RPBE on r2SCAN+rVV10 geometries run on MFM capacitor at V = 0 (film: Pca21 Hf0.5Zr0.5O2 (001), both electrodes: RuO2 (100) with O termination), 8 cation planes thick, ordered alloy, rutile RuO2 strained to fit the film, abrupt single-domain model, polarization counted from cubic fluorite, with 1/2 O added and 1/2 H added for each outermost cation at its top interface, polarized toward the top interface (remark: not checked against measurements; an energy is sensitive to spin; the reference film became distorted at an interface; includes any change in the interface's reconstruction) finished: energy change from the stoichiometric interface (relative to O2 and H2 at 0 K, uncorrected) = -1.17 eV per OH added